Simulation summary

DFT (r2SCAN) gives orthorhombic WVN2 (No. 31) (+3% (001) biaxial strain) a lattice parameter a of 3.155 Å, a lattice parameter b of 5.491 Å, a c lattice constant of 5.372 Å, a calculated density of 9.378 g cm⁻³, a nearest-neighbor distance averaged over all atoms of 1.939 Å and a smallest first-neighbour distance of vanadium of 1.912 Å.

DFT (PBEsol) gives monoclinic PbIn2HgMg2 (No. 6) a lattice parameter a of 6.579 Å, a lattice parameter b of 4.469 Å, a c lattice constant of 9.802 Å, a calculated density of 7.909 g cm⁻³, a nearest-neighbor distance averaged over all atoms of 3.068 Å and a β (conventional cell) of 91.84 degrees.

PBE+D3(BJ) predicts that Pd3Bi2AlCl2 (I-4m2) (at 2 GPa) has a lattice parameter a of 3.591 Å, a c lattice constant of 25.96 Å, a calculated density of 8.284 g cm⁻³, a nearest-neighbor distance averaged over all atoms of 2.683 Å, a smallest first-neighbour distance of chlorine of 2.756 Å and a largest Cl–ligand distance in the first coordination shell of 2.756 Å.

DFT (PBEsol) predicts that monoclinic AlBN2 (No. 8) has a lattice parameter a of 11.27 Å, a lattice parameter b of 2.667 Å, a c lattice constant of 4.900 Å, a calculated density of 3.161 g cm⁻³, a nearest-neighbor distance averaged over all atoms of 1.587 Å and a β (conventional cell) of 110.1 degrees.

DFT (PBEsol) predicts that ilmenite TiMgO3 ([11-20] axis strained uniaxially by -1%) has a lattice parameter a of 5.053 Å, a c lattice constant of 13.88 Å, a calculated density of 3.928 g cm⁻³, a nearest-neighbor distance averaged over all atoms of 1.896 Å, a smallest first-neighbour distance of magnesium of 2.036 Å and a largest Mg–ligand distance in the first coordination shell of 2.160 Å. When unstrained TiMgO3 (geikielite, R-3) is measured, a = 5.056, c = 13.902 Å (powder, 298 K, average of database entries). When unstrained TiMgO3 (rhombohedral, R-3) is measured, the density is 3.84 g/cm³.

DFT (PBEsol) predicts that Ba2RuTaO6 (P4/mmm) (+1.2% biaxial strain in the (001) plane) has a lattice parameter a of 4.103 Å, a c lattice constant of 7.998 Å, a calculated density of 8.047 g cm⁻³, a nearest-neighbor distance averaged over all atoms of 2.163 Å, a smallest first-neighbour distance of oxygen of 1.952 Å and a largest O–ligand distance in the first coordination shell of 2.052 Å.

DFT (PBEsol) gives cubic TiNiPr2O6 (No. 225) (8 GPa) a lattice parameter a of 7.569 Å, a calculated density of 7.420 g cm⁻³, a nearest-neighbor distance averaged over all atoms of 2.047 Å, a smallest first-neighbour distance of nickel of 1.895 Å, a largest Ni–ligand distance in the first coordination shell of 1.895 Å and a volume strain ε_V of -3.090 %.

DFT (PBEsol) predicts that rhombohedral FePt (No. 166) (-1% (0001) biaxial strain) (remark: not the ground state) has a lattice parameter a of 2.657 Å, a c lattice constant of 25.86 Å, a calculated density of 15.81 g cm⁻³, a nearest-neighbor distance averaged over all atoms of 2.552 Å, a smallest first-neighbour distance of platinum of 2.602 Å and a largest Pt–ligand distance in the first coordination shell of 2.883 Å. In the lab, unstrained FePt (P4/mmm) shows a density of 15.5 g/cm³ (equiatomic permanent-magnet alloy).